First-principles data

Be in place of Ge or Si at the interface of Si0.75Ge0.25 on Si(001), 1.69×10¹⁴ per cm²
functional: r²SCAN
remark: the alloy is an ordered stand-in
segregation energy (from the interior of Si): -0.29 eV
segregation energy (from the interior of Si0.75Ge0.25): 0.05 eV
partition energy (inside Si0.75Ge0.25 less inside Si): -0.33 eV